First-principles data

At the r²SCAN+rVV10 level, rubidium thallium oxide (RbTlO) (#12) shows a volume of 24.8 Å3/atom.